Calculated properties

Q: What does transition-state theory on RPBE//r²SCAN+rVV10 give for the etch step (*Ge)2(*GeH)Si(OH) + HBr(g) → (*Ge)2(*GeH)SiBr + H2O(g) (HBr replacing OH) on Si0.5Ge0.5(100) fully covered by OH–Si–Ge–H dimers, with the adsorbates on alternating sides of the row (attack on the 1.66 Å bond of the Si with pre-reaction bonds to O (1.66 Å) and Ge (2.39, 2.39, 2.46 Å), in a cell of 1.22 nm²) (remark: r2SCAN+rVV10 missed its lab check on barriers; one random arrangement of the alloy)?
A: The decadic logarithm of the barrier-crossing frequency per vacant site in s⁻¹ from the gas at 1 Torr and 25 °C is -12.0, the decadic logarithm of the barrier-crossing frequency per vacant site in s⁻¹ from the gas at 1 Torr and 250 °C is -5.9 and the decadic logarithm of the barrier-crossing frequency per vacant site in s⁻¹ from the gas at 1 Torr and 600 °C is -2.7.